| compound | symmetry | case | theory | remark | result |
|---|---|---|---|---|---|
| Zr6InGa | Pm-3, cubic | - | PBEsol | without LO-TO splitting | top zone-centre optical mode 242 cm^-1 |
| NaLiAu2Pb2Te4 | P2, monoclinic | - | HSE06 | without LO-TO splitting | top zone-centre optical mode 199 cm^-1 |
| CuAgIn4 | P4/mmm, tetragonal | - | PBEsol | - | electronic DOS in a window of about ±0.2 eV centered on the Fermi energy 0.357 states/eV per atom |
| RbLi2SeCl | I4mm, tetragonal | - | LAK | - | formation energy per atom -1.7 eV/atom |
| NbNi2Si2 | I4/mmm, tetragonal | - | PET-OMat-S (machine-learned potential) | - | volume per atom 13 Å3/atom |
| La4N3 | Pm-3m, cubic | - | HSE06 | - | volume per atom 21 Å3/atom |
| YHfCu2 | P4/mmm | - | r²SCAN+SOC | - | formation energy per atom -0.2 eV/atom |
| Cd2ZnO3 | Cc, monoclinic | - | LMBJ | - | computed minimum direct band gap 1.700 eV |
| Sr2BiH2 | I4/mmm, tetragonal | - | r2SCAN | - | formation energy per atom -0.8 eV/atom |
| γ-InSe | R3m, rhombohedral | uniaxially strained by -2.4% along [11-20] | rev-vdW-DF2 | - | E_strain 3.087 meV atom⁻¹; σ (uniaxial, tension positive) -1.344 GPa |
| Ca2Au2Ga | C2/m | - | HSE12s | - | computed bandgap 0.0 eV |
| PbTiF6 | Fm-3m | - | r2SCAN | - | formation energy per atom -3.3 eV/atom |
| Zr2AlIn | I4/mmm | - | r2SCAN | - | density 6.533 g/cm^3; mean NN distance 3.075 Å; lattice parameter along the a axis 4.359 Å; c lattice constant 8.675 Å; average distance from the Al site to its 12 nearest neighbors 3.077 Å |
| Rb2Ca2H4ClF | I4/mmm, tetragonal | - | PET-MAD-S 1.6 (machine-learned potential) | - | formation energy per atom -1.4 eV/atom |
| Ba2CuSeO6 | Fm-3m | - | LDA | - | magnetic moment per atom 0.0 Bohr magnetons per atom |
| Nb2VRh | P4/mmm | - | r2SCAN | - | electronic DOS in a window of about ±0.2 eV centered on the Fermi energy 0.841 states/eV per atom; ⟨vF⟩ 3.075 10⁵ m/s; direction-averaged Drude plasma frequency 4.206 eV; Drude plasma frequency for light polarized in the basal plane 4.526 eV; unscreened plasma frequency along c 3.479 eV; (ρλ)_avg over directions 11.06 10⁻¹⁶ Ω m² |
| InGa2Ge | Pmmm, orthorhombic | - | optB88-vdW | doubtful: it includes the strain energy of another functional's geometry | formation energy per atom 0.1 eV/atom |
| CuPbF6 | R-3, rhombohedral | - | PBEsol | - | electronic DOS in a window of about ±0.2 eV centered on the Fermi energy 0.320 states/eV per atom; spin polarization near the Fermi level -99.54 %; GH 13.75 GPa; polycrystalline Young's modulus (Hill) 32.04 GPa; elastic stiffness c11 29.53 GPa; elastic stiffness c12 -4.36 GPa |
| SrPt2Cu3 | P6/mmm, hexagonal | using the SrPt2Au3 cell parameters | r²SCAN+SOC | - | computed bandgap 0.0 eV |
| NbRhSb | F-43m, cubic | - | optPBE-vdW | - | volume per atom 20 Å3/atom |
| ScCu5 | P6/mmm | - | r2SCAN | - | volume per atom 14 Å3/atom |
| Zn2AsI | I-42d, tetragonal | - | SevenNet-0 (machine-learned potential) | - | formation energy per atom -0.4 eV/atom |
| IrO2 | P42/mnm, tetragonal | [100]–[001] shear strain: +3.38% | LDA | - | electronic DOS in a window of about ±0.2 eV centered on the Fermi energy 0.483 states/eV per atom |
| HfSnSSe3 | P3m1, trigonal | - | rev-vdW-DF2 | - | elastic stiffness c13 9.49 GPa; elastic stiffness c33 30.49 GPa; elastic stiffness c44 9.05 GPa; Poisson's ratio (Voigt–Reuss–Hill average) 0.230 |
| TiPt2Se4Te2 | P-3m1 | - | r²SCAN+D3(BJ) | - | frequency of the lowest Γ-point optical mode (negative values denote imaginary frequencies) 26.65 cm^-1 |
| Li2H6PtO6 | P-3 | - | MACE-MPA-0+D3(BJ) (machine-learned potential) | - | formation energy per atom -1.3 eV/atom |
| CsSrSb2As2 | Pm, monoclinic | - | PBEsol+SOC | - | electronic DOS in a window of about ±0.2 eV centered on the Fermi energy 0.331 states/eV per atom |
| CuGaSTe | I212121, orthorhombic | - | PET-OMAD-S (machine-learned potential) | - | volume per atom 22 Å3/atom |
| BeMgSn2P4 | I-42m, tetragonal | - | r2SCAN | - | formation energy per atom -0.3 eV/atom |
| InGa3Se4Te2 | Cm | - | LDA | - | effective mass of electrons 0.09 m₀ |
| GeSi6C | P3m1, trigonal | biaxially strained by +1% in the (0001) plane | HSE06 | - | computed bandgap 0.0 eV |
| Cu2Si | R-3m, rhombohedral | - | MACE-MPA-0 (machine-learned potential) | - | frequency of the lowest Γ-point optical mode (negative values denote imaginary frequencies) 40.89 cm^-1 |